First-principles data

Task: estimate the r2SCAN meta-GGA result for the (001) face of Na2Ti9N12 (#12).
Answer: E_surf 0.71 J m⁻²

Q: What does r2SCAN meta-GGA give for the (102) face of Cs13NaMgGe16 (#14)?
A: The E_surf is 0.24 J m⁻².

Q: What does r2SCAN meta-GGA give for the (101) surface of Os2GeSi (P21)?
A: The E_surf is 2.05 J m⁻².

Task: estimate the r2SCAN meta-GGA result for the (013) face of Ac3Cu4Ge4 (#71).
Answer: E_surf 1.13 J m⁻²

Task: estimate the r2SCAN meta-GGA result for the (010) face of K3TaO4 (#31).
Answer: E_surf 0.27 J m⁻²

Q: What does r2SCAN meta-GGA give for the (111) surface of pyrochlore La2Hf2O7 (Fd-3m)?
A: The E_surf is 1.20 J m⁻².

Q: What does r2SCAN+rVV10 give for the (100) face of Tl2LaCl5 (#62)?
A: The E_surf is 0.28 J m⁻².

Q: What does r2SCAN meta-GGA give for the (101) surface of Nb4WSb4O19 (Cc) (remark: perhaps lowered by a distortion)?
A: The E_surf is 0.83 J m⁻².

Q: What does r2SCAN meta-GGA give for the (110) face of HfTi2Al (#63)?
A: The E_surf is 2.06 J m⁻².

Task: estimate the r2SCAN meta-GGA result for the (11-20) face of RhTc2O6 (#162).
Answer: E_surf 1.23 J m⁻²

Q: What does r2SCAN meta-GGA give for the (10-13) face of YZr2N3 (#164)?
A: The E_surf is 1.77 J m⁻².

Q: What does r2SCAN meta-GGA give for the (011) surface of CaTiN2 (Pmmn)?
A: The E_surf is 1.35 J m⁻².

Task: estimate the r2SCAN meta-GGA result for the (101) face of kesterite Cu2BeSnSe4.
Answer: E_surf 0.43 J m⁻²

Q: What does r2SCAN meta-GGA give for the (100) face of Tl2Hf2O5 (#2)?
A: The E_surf is 0.07 J m⁻².

Task: estimate the r2SCAN meta-GGA result for the (0001) face of Ni3Al2Si2 (#166) (ISPIN = 1).
Answer: E_surf 1.18 J m⁻²

Task: estimate the r2SCAN meta-GGA result for the (001) surface of ThOs2P2 (Pnma).
Answer: E_surf 1.72 J m⁻²

Task: estimate the r2SCAN meta-GGA result for the (100) surface of Ba2Ir3O10 (C2/m).
Answer: E_surf 0.87 J m⁻²

Task: estimate the r2SCAN meta-GGA result for the (010) face of Ca2AgTaO6 (#11).
Answer: E_surf 1.17 J m⁻²

Task: estimate the r2SCAN+rVV10 result for the (10-1) face of Ba4InN2 (#12) (remark: perhaps lowered by a distortion).
Answer: E_surf 0.35 J m⁻²

Task: estimate the r2SCAN meta-GGA result for the (112) face of RhIrP (#129).
Answer: E_surf 1.96 J m⁻²

Q: What does r2SCAN+rVV10 give for the (001) face of PbBi25MnThTe7Se11S3 (#1)?
A: The E_surf is 0.19 J m⁻².

Q: What does r2SCAN meta-GGA give for the (013) face of TiMnAl (#74)?
A: The E_surf is 1.89 J m⁻².

Task: estimate the r2SCAN meta-GGA result for the (111) face of C15 Laves phase BaPd2.
Answer: E_surf 0.83 J m⁻²

Task: estimate the r2SCAN meta-GGA result for the (0001) face of Ti3SnN2 (#194).
Answer: E_surf 1.47 J m⁻²